Q: What does DFT (PBEsol) give for Mo2Si in P-31m?
A: The atomic volume is 17.3 Å³/atom.